formula	space group	theory	result
cubic Ce2Rh6P	Fm-3m	r2SCAN	shortest Rh–P distance 2.23 Å; shortest Ce–Rh distance 2.98 Å
K2NaIrF6	I4/m	r2SCAN	shortest Ir–F distance 2.01 Å; shortest Na–F distance 2.20 Å; shortest K–F distance 2.75 Å
cubic Fr2LiPuI6	Fm-3m	r2SCAN+rVV10	shortest Li–I distance 2.94 Å; shortest Pu–I distance 3.06 Å; shortest Fr–I distance 4.25 Å
CaAg8Te6	R-3	r2SCAN+rVV10	shortest Ag–Te distance 2.78 Å; shortest Ca–Te distance 3.12 Å
CoNb2S6	P-1	r2SCAN+rVV10	shortest Co–S distance 2.19 Å; shortest Nb–S distance 2.47 Å
Ti4InC2As	P-6m2	r2SCAN	shortest Ti–C distance 2.13 Å; shortest Ti–As distance 2.62 Å; shortest Ti–In distance 3.03 Å
monoclinic RbPb2MoF8	P2/m	r2SCAN+U	shortest Mo–F distance 2.07 Å; shortest Pb–F distance 2.41 Å; shortest Rb–F distance 2.71 Å
tetragonal Ti5B2Te	I4/mcm	r2SCAN	B–B nearest-neighbor distance 1.96 Å; shortest Ti–B distance 2.33 Å; shortest Ti–Te distance 2.74 Å